Calculated properties

Q: What does r²SCAN+rVV10 give for (cyclopentadienyl)trimethoxohafnium adsorbed on a full inhibitor layer of acetylacetone (enol) (bound by Hacac → C5H7O2* + ½ H2; 2.7 per nm²), less one molecule per cell, on clean Cu(111) surface (supercell area of 1.48 nm²) (remark: the inhibitors move aside, over an unknown barrier)?
A: The shortest distance from the molecule's O to the surface's Cu is 2.06 Å, the shortest distance from the molecule's Hf to the surface's Cu is 2.89 Å, the height of the precursor's Hf above the undisturbed layer's top heavy atom is -0.9 Å and the net Bader charge of the adsorbed molecule is -0.15 e.